With r2SCAN+U, we obtain for LaMnHfO5 [No. 4] a magnetic moment per atom of 0.00 μB/atom. Calculations on Hf3V8Mn [No. 115] with r2SCAN yield a magnetic moment per atom of 0.28 μB/atom. With r2SCAN+rVV10, we obtain for YBiO [No. 10] a magnetic moment per atom of 0.00 μB/atom. With r2SCAN, we obtain for BeB2O4 [No. 122] a magnetic moment per atom of 0.00 μB/atom. Calculations on CaAg4O3 [P-3m1] with r2SCAN (remark: the magnetic order is undecided) yield a magnetic moment per atom of 0.01 μB/atom. Calculations on Sc4MnRh6Si6 [No. 229] with r2SCAN yield a magnetic moment per atom of 0.00 μB/atom. Calculations on NiMnO2 [No. 156] with r2SCAN yield a magnetic moment per atom of 0.00 μB/atom. Calculations on Si3BP5 [P1] with r2SCAN+rVV10 yield a magnetic moment per atom of 0.00 μB/atom. With r2SCAN, we obtain for Mg2CrAu [P4/mmm] a magnetic moment per atom of 0.36 μB/atom. With r2SCAN, we obtain for HfAl3Si [No. 51] a magnetic moment per atom of 0.00 μB/atom. With r2SCANh, we obtain for CaHf(BH4)6 [No. 202] a magnetic moment per atom of 0.00 μB/atom. Calculations on W2NiC2 [No. 42] with r2SCAN (remark: the magnetic order is undecided) yield a magnetic moment per atom of 0.06 μB/atom. With r2SCAN+rVV10, we obtain for ScAlZrSe5 [No. 62] a magnetic moment per atom of 0.00 μB/atom. With r2SCAN+rVV10, we obtain for Li4MnTe3 [P-3m1] a magnetic moment per atom of 0.00 μB/atom. With r2SCAN, we obtain for WFe4Be2Si [I4/mcm] a magnetic moment per atom of 1.19 μB/atom. Calculations on MnCo2Ga3 [P4/mmm] with r2SCAN yield a magnetic moment per atom of 0.00 μB/atom. With r2SCAN, we obtain for lithium beryllium phosphate (LiBePO4) [No. 146] a magnetic moment per atom of 0.00 μB/atom. Calculations on Nb7O17 [C2/c] with r2SCAN (remark: the magnetic order is undecided) yield a magnetic moment per atom of 0.04 μB/atom. With r2SCAN+rVV10, we obtain for Ir2SiO7 [No. 17] (remark: the magnetic order is undecided) a magnetic moment per atom of 0.02 μB/atom. With r2SCAN+rVV10, we obtain for Ir2MoO7 [No. 2] a magnetic moment per atom of 0.08 μB/atom. With r2SCAN+rVV10, we obtain for Y2Mn3P4 [P21/m] a magnetic moment per atom of 0.00 μB/atom. With r2SCAN, we obtain for La2BeO4 [No. 122] a magnetic moment per atom of 0.00 μB/atom. Calculations on GaSnF7 [No. 148] with r2SCAN+U+rVV10 yield a magnetic moment per atom of 0.00 μB/atom. Calculations on Rh2OS2 [P3221] with r2SCAN+rVV10 yield a magnetic moment per atom of 0.00 μB/atom. With r2SCAN, we obtain for BaCrS2 [No. 129] (remark: the magnetic order is undecided) a magnetic moment per atom of 0.00 μB/atom. With r2SCAN+rVV10, we obtain for Ga2TaTe5 [P21/m] (remark: the magnetic order is undecided) a magnetic moment per atom of 0.03 μB/atom. With r2SCAN, we obtain for CuGaAl2PN5 [No. 1] a magnetic moment per atom of 0.00 μB/atom. With r2SCAN, we obtain for tetragonal Fe3B [I-4] a magnetic moment per atom of 1.82 μB/atom. Calculations on Cu2AsF [No. 91] with r2SCAN+rVV10 yield a magnetic moment per atom of 0.00 μB/atom. Calculations on La2MgNiO5 [No. 62] with r2SCAN+U yield a magnetic moment per atom of 0.00 μB/atom. Calculations on KLiV4O8 [No. 12] with r2SCAN+U yield a magnetic moment per atom of 0.43 μB/atom. Calculations on Mo2Mn6C3 [No. 164] with r2SCAN yield a magnetic moment per atom of 0.60 μB/atom.